Simulation summary

Li2Nb4O11 [C2/c] by r2SCANh -> net moment 0.00 μB per atom